Simulation summary

## N2TeZr2 [Immm, orthorhombic]
SCAN results
calculated smallest direct gap: 0.836 eV